- ilmenite-type KSbO₃: HSE06 computed direct gap Eg^dir 4.56 eV, computed energy gap including spin-orbit interaction 4.38 eV
- Cd2ZnTeSe2 in P3m1: r2SCAN+rVV10 net magnetic moment μ 0.0 Bohr magnetons per atom
- Pb₁₅ZnS₃₂ (0 0 1) in #5: r²SCAN γ_surf 0.4 J/m2
- CaCu₂O₄ (1 0 0) in #57, slab: large: the study of adsorption in HSE06 (starting from r2SCAN's structures) HSE06 adsorption energy of OH 2.07 eV